cesium neptunium selenide Cs₂NpSe₄ [I4/mmm, #139] | r2SCAN+rVV10 | mean atomic volume 37.3 Å³/atom
LaNi2SbP [P4/nmm] | r2SCAN | ρ_calc 7.57 g/cc
intermetallic WRhIr₂ [Amm2, #38] | r2SCAN | electric field gradient V_zz at Rh -1.81 ×10²¹ V/m² | η of the EFG at Rh 0.47
silver palladium fluoride AgPdF₆ [P1̄, #2] | r2SCAN | mean Bader atomic volume of silver 14.8 Å³ | mean Bader atomic volume of palladium 10.4 Å³ | mean Bader atomic volume of fluorine 13.5 Å³
intermetallic Nb₂WFe [P4/mmm, #123] | r2SCAN | Nb-site μ_spin magnitude (incl. SOC) 0.31 μ_B | Fe-site μ_spin magnitude (incl. SOC) 2.20 μ_B | total spin magnetic moment with spin-orbit coupling 1.23 μB per formula unit
C₁₄H₁₄N₄O₂ [P2₁/c, #14] | r2SCAN+rVV10 | C 2p electron count per atom (filled states) 2.7 | DOS-weighted average of E − E_VBM over occupied C 2p states -4.96 eV | H 1s electron count per atom (filled states) 0.7 | DOS-weighted average of E − E_VBM over occupied H 1s states -5.73 eV | O 2p electron count per atom (filled states) 4.7 | DOS-weighted average of E − E_VBM over occupied O 2p states -2.50 eV
Mn₅(SO₃)₂(SO₄)(OH)₄·2H₂O [P2₁/m, #11] | r2SCAN+U | net spin moment 0.16 μ_B/atom
yttrium scandium antimonide Y₃ScSb₂ [Immm, #71] | r2SCAN+rVV10 | fractional change in magnetic moment per fractional change in volume 1.52 | K 66.3 GPa
NiSbP [P213] | r2SCAN | magnitude of the Sb quadrupole coupling constant 129 MHz | Sb NQR frequency ν_NQR (highest line) 38.8 MHz | electric field gradient V_zz at P 1.98 ×10²¹ V/m² | η of the EFG at P 0.00
ErPtAl [Pnma] | r2SCAN | Er 5d electron count per atom (filled states) 2.1 | mean energy of the filled erbium 5d states measured from the Fermi level -2.99 eV | Pt 5d electron count per atom (filled states) 9.0 | mean energy of the filled platinum 5d states measured from the Fermi level -4.11 eV | Al 3p electron count per atom (filled states) 2.3 | mean energy of the filled aluminum 3p states measured from the Fermi level -3.28 eV
C₁₈H₁₄N₂ [C2/c, #15] | r2SCAN+rVV10 | C 2p electron count per atom (filled states) 2.8 | DOS-weighted average of E − E_VBM over occupied C 2p states -4.81 eV | H 1s electron count per atom (filled states) 0.7 | DOS-weighted average of E − E_VBM over occupied H 1s states -5.82 eV | N 2p electron count per atom (filled states) 3.5 | DOS-weighted average of E − E_VBM over occupied N 2p states -3.50 eV
LaYPd2As2 [P-3m1] | HSE06 | calculated bandgap energy 0.00 eV